First-principles data

Within DFT-LDA, ordered Al0.5Ga0.5Sb (P-4m2) is found to have an AlSb–GaSb mixing energy (F-43m endmembers as reference) of 3.572 meV/atom.
Within GGA-PBE, ordered Al0.25Ga0.75Sb (P-43m) is found to have an AlSb–GaSb mixing energy (F-43m endmembers as reference) of 3.261 meV/atom.